ωB97M-V//ωB97X-D3(BJ) predicts that the gas-phase dissociative ionization e⁻ + IrMe(CO) → Ir(CO)⁺ + CH3 + 2 e⁻ (remark: not checked against measurements; unsure, as CCSD(T) disagrees; includes a large, rough spin-orbit shift) has a thermodynamic energy threshold E_thr at 0 K of 10.66 eV. RPBE-D3//r2SCAN+rVV10 predicts that adsorbed WCl5 on CH3-terminated amorphous SiO2, with 4.1 CH3 per nm² bonded to surface Si (coverage 0.69 per nm², intact) (remark: not checked against measurements; one small patch, and a learned potential made the glass) has an electronic adsorption energy ΔE_ads, exothermic negative of -0.48 eV. rev-vdW-DF2//r2SCAN+rVV10 predicts that the reaction O-H* + MoCl5 → O-MoCl4* + HCl at a full inhibitor layer of aniline (bound by aniline + OH* → C6H6N* + H2O; 4.5 per nm²), less one molecule per cell, on amorphous Al2O3 with 7.2 OH/nm² (1.11 nm² cell) (remark: not checked against measurements; a surface atom is drawn up, over an unknown barrier; an unconfirmed saddle; one patch of a glass that a learned potential made; the slab has a lower form) has an energy of the transition state with respect to the separated reactants of 1.35 eV, an activation barrier from the adsorbed state of 1.97 eV and a ΔE‡ shift of the TS level by the inhibitor (inhibited − uninhibited, best site on each) of 2.36 eV. LAK on r2SCAN geometries predicts that crystalline GaAs (F-43m) containing 6.25 Ge_As impurities per hundred As sites (1.4×10²¹ cm⁻³) (periodic array of neutral dopants, at the undoped r2SCAN lattice, no spin-orbit coupling) (remark: not checked against measurements) has a VBM shift upon doping, with host-core alignment of 0.227 eV, an unfolded spectral weight of the valence band maximum of 92 %, a fraction of the valence band edge state on germanium of 9.9 %, a dopant-induced CB edge shift (host-core reference) of 0.148 eV, a spectral weight retained by the conduction band edge of 96 % and a Ge contribution to the conduction band minimum of 2.2 %. r2SCAN with half a core hole gives an O atom (of a hydroxyl; neighbours Zn at 2.00 Å (which has 4 O), In at 2.16 Å (5 O), In at 2.60 Å (6 O); H at 0.977 Å; 0.98 Å from the defect) at interstitial H (charge +1; as a hydroxyl; nearest metals Zn at 2.3 Å, In at 2.5 Å, Zn at 2.8 Å, In at 2.9 Å and Zn at 3.1 Å) in a-InGaZnO4 model prepared by cooling at 270 K/ps (1 eV broadening, energy scale calibrated to ZnO's measured peak) (remark: such values missed their lab check; a learned potential made the glass) an O K-edge onset energy (σ = 0.25 Mb) of 533.34 eV, a centroid energy of the O K-edge absorption spectrum between 528 and 548 eV of 539.80 eV, an oxygen K-edge absorption peak energy (1st of 2 peaks) of 537.0 eV and an E_peak (O K-edge XAS, 2nd of 2 peaks) of 540.3 eV. DFT (r2SCAN) gives an O atom (bonded to 3 In at 2.07 to 2.16 Å) in amorphous In-Zn oxide (In:Zn = 5:1) (defect-free, quenched sample 2) (remark: such values missed their lab check; a learned potential made the glass) a ¹⁷O QCC (C_Q) of 6.07 MHz and an asymmetry parameter η of the electric field gradient tensor of 0.32. r2SCAN+rVV10 gives Pca21-phase ZrO2 doped with 3.12% Gd and 3.12% Ga (cation-site basis) and containing 1.56% compensating O vacancies (O-site basis) (stress-free, one quasi-random Zr30GdGaO63 cell, single domain, axis 1 the long one and 3 along the polarization as counted from fluorite) (remark: not checked against measurements) a piezoelectric charge coefficient (d33) of -2.1 pm/V, a piezoelectric charge coefficient (d31) of -0.6 pm/V, a piezoelectric charge coefficient (d32) of -3.5 pm/V, a piezoelectric charge coefficient (d15) of -0.9 pm/V, a piezoelectric charge coefficient (d24) of 12.3 pm/V and a piezoelectric strain coefficient d33,f of a laterally clamped film, along c of -3.53 pm/V. ωB97M-V//ωB97X-D3(BJ) predicts that gaseous BCl2(dmp) (name: dichloro(3-dimethylaminopropyl)borane) (remark: not checked against measurements) has a VIE of 9.69 eV and an adiabatic ionisation potential (AIP) of 8.79 eV.